Computed values

r2SCAN meta-GGA run on monoclinic VCu2CsSe4 (P2_1) finished: density = 4.88 g/cm³, energy above competing phases = 43 meV/atom, cohesive energy = 3.73 eV/atom
r2SCAN meta-GGA run on tetragonal Mg4LaSi3 (P4/mmm) finished: density = 3.11 g/cm³, energy above competing phases = 39 meV/atom, cohesive energy = 3.46 eV/atom, states at Fermi level = 0.28 per eV per atom
DD-r2SCANH with spin-orbit coupling run on tetragonal Au2HgO4 (I4_1/a) finished: excess of the least direct gap over the band gap by DD-r2SCANH = 0.00 eV
r2SCAN meta-GGA run on orthorhombic AlKICl3 (Pnma) finished: volume = 33.3 Å³ per atom